* TaVWC2 (space group #160), on the lattice of HfVWC2: DFT (PBEsol) DOS within ~0.2 eV of E_F 0.657 states/eV per atom, Drude plasma energy ħω_p averaged over directions 5.571 eV, bare in-plane plasma frequency ω_p,ab 5.229 eV, ω_p ∥ c 6.197 eV, ρ_0λ averaged over transport directions 7.793 10⁻¹⁶ Ω m², ab-plane ρ × λ 8.422 10⁻¹⁶ Ω m²